{"formula": "AlN(101̄0) surface with every topmost Al capped by one NH₂ and every topmost N by one H", "case": "F atom (in F5W; bonded to W; accepting an H bond from N) of reacted WF6 (split into F5H2NW (with NH2 from the slab, on N) and F (on Al)), coverage 1.08 per nm²", "xc": "r²SCAN on r²SCAN+rVV10 geometries", "remark": "other products may be lower", "ground-state QTAIM charge of F [e]": -0.65, "net Bader charge of the core-ionized fluorine atom, core-hole charge included [e]": 0.01, "extra electrons in the adsorbate's Bader volumes with the core hole relative to the ground state (overestimate of charge transfer)": 0.28}
{"formula": "alpha-quartz silica", "case": "Sn-Hf pair (Sn_{Si}–Hf_{Si}), charge -1, spin 1/2, about C1 symmetry", "xc": "HSE", "remark": "a lower, rearranged state exists", "total spin-up minus spin-down population of the Hf atoms [electrons]": 0.00, "total spin-up minus spin-down population of the O atoms [electrons]": 0.53, "total spin-up minus spin-down population of the Si atoms [electrons]": 0.01, "total spin-up minus spin-down population of the Sn atoms [electrons]": 0.46}
{"formula": "reaction Ru(C6H6)(chd)* → Ru(cyclo[CCHCHCHCHCH])(chd)* + H* on Ru(10-15) precovered with 5.9 O per nm²", "case": "1.69 nm² cell, chd: 1,3-cyclohexadiene", "xc": "RPBE//rev-vdW-DF2", "remark": "the layer rearranges into a higher form than its reference, and a lower one may exist; the search may have missed a lower arrangement of the layer", "TS energy vs. gas-phase reactant [eV]": 0.53, "ΔE_a,app (covered − clean), with gas-phase reference states [eV]": 1.28}
{"formula": "Be-doped AlAs (F-43m, 6.8×10²⁰ cm⁻³, 3.12% of Al sites substituted)", "case": "periodic array of neutral dopants, at the undoped r2SCAN lattice, no spin-orbit coupling", "xc": "TASK on r²SCAN geometries", "remark": "the same calculation in HSE06 missed its lab check", "hole conductivity effective mass [m_e]": 0.555, "ħω_p [eV]": 1.30}